Computed values

- Heusler Ni2MnSn [Fm-3m], (110) surface, 4.2 Å film: DFT-PBE (remark: doubtful: it includes the strain energy of another functional's geometry) surface energy 1.43 J/m2
- ZnSiN₂ (112̄0) [R3m], 4.6 Å film: SevenNet-l3i5 (machine-learned potential) surface energy 1.30 J/m2
- Ge₂STe (010) [Cm], 8.1 Å film: SevenNet-l3i5 (machine-learned potential) surface energy 0.20 J/m2
- Al₂Ga₂SbAs₃ (112̄0) [R3m], 4.1 Å film: DFT (LDA) (remark: doubtful: it includes the strain energy of another functional's geometry) surface energy 0.63 J/m2
- Sc₃AlN₄ (scandium aluminum nitride) [C2/m], (010) surface, 4.6 Å film: DFT (r2SCAN) surface energy 3.09 J/m2
- FeNi2 [I4/mmm], (110) surface, 7.1 Å film: DFT-PBE surface energy 2.27 J/m2
- MgHgS₂ (magnesium mercury sulfide) [P4/mmm], (110) surface, 8.1 Å film: DFT (LDA) (remark: doubtful: it includes the strain energy of another functional's geometry) surface energy 0.59 J/m2
- Ag-Cu-In compound Ag₂CuIn [P3m1], (112̄0) surface, 6.0 Å film: PET-OMAD-S (machine-learned potential) surface energy 0.79 J/m2
- α2-AlTi₃ (0001), 9.2 Å film: EAM (force field) surface energy 1.25 J/m2
- trigonal Te [P3121], (0001) surface, 5.9 Å film: PET-OMat-S (machine-learned potential) surface energy 0.18 J/m2
- orthorhombic Cu₂GeSe₃ (100), 8.1 Å film: PBE+D3(BJ) (remark: doubtful: it includes the strain energy of another functional's geometry) surface energy 0.53 J/m2
- Ni [Fm-3m], (111) surface, 4.1 Å film: MEAM (force field) surface energy 1.59 J/m2 [observed: Ni (Fm-3m): mean surface energy 1.82 J/m²]
- LT-PtTiGe (110), 6.3 Å film: DFT-PBEsol surface energy 2.17 J/m2
- B2 FeCo (110) [Pm3̄m], 10.0 Å film: SevenNet-0 (machine-learned potential) surface energy 2.05 J/m2
- Cu (311), 10.8 Å film: DFT-PBE (remark: doubtful: it includes the strain energy of another functional's geometry) surface energy 1.72 J/m2 [observed: Cu (Fm-3m): mean surface energy 1.7 J/m² (solid-vapor)]
- AgCuS [Cmcm], (010) surface, 13.4 Å film: SevenNet-l3i5 (machine-learned potential) surface energy 0.29 J/m2
- FeB-type HfSi (100), 10.3 Å film: r²SCAN+rVV10 (remark: doubtful: it includes the strain energy of another functional's geometry) surface energy 2.81 J/m2
- chalcopyrite MgSiP2 [I-42d], (110) surface, 4.1 Å film: DFT (LDA) (remark: doubtful: it includes the strain energy of another functional's geometry) surface energy 0.89 J/m2
- Ti2N2O [Cmc21], (110) surface, 20.8 Å film: PBE+U (remark: doubtful: it includes the strain energy of another functional's geometry) surface energy -0.06 J/m2
- TiTaCAl (112̄0) [R3m], 7.7 Å film: optB88-vdW (remark: doubtful: it includes the strain energy of another functional's geometry) surface energy 2.65 J/m2
- GaPO₄ (110) [C222₁], 4.8 Å film: MACE-MPA-0 (machine-learned potential) surface energy 0.50 J/m2
- MoWSi₄ (molybdenum tungsten silicide) [Cmmm], (100) surface, 9.0 Å film: DFT-PBEsol surface energy 2.49 J/m2
- AlGa₄P₂As₃ (100) [I4̄m2], 7.9 Å film: DFT-PBE (remark: doubtful: it includes the strain energy of another functional's geometry) surface energy 0.64 J/m2
- wurtzite AlN [P63mc], (10-10) surface, 13.6 Å film: DFT-PBE surface energy 2.12 J/m2